Calculated properties

Bi2SnGeSb2Te8 [Pm, #6]
functional: CAM-B3LYP
theoretical minimum direct band gap: 2.777 eV

Sr-Zn-Sn compound SrZn4Sn [F-43m, #216]
functional: AM05
electronic DOS in a window of about ±0.2 eV centered on the Fermi energy: 0.441 states/eV per atom

MnPtS2 (manganese platinum sulfide) [R-3m, #166], ferromagnetic (11-20) planes stacked antiferromagnetically
functional: PBEsol
density: 8.717 g/cc
nearest-neighbor distance averaged over all atoms: 2.248 angstrom

Sn2CdS3 (tin cadmium sulfide) [I4/mmm, #139]
functional: rVV10
density: 5.063 g/cc
nearest-neighbor distance averaged over all atoms: 2.713 angstrom
cell parameter a: 4.126 angstrom
lattice parameter c: 17.18 angstrom
⟨d⟩ from the Cd site to its 6 NNs: 2.834 angstrom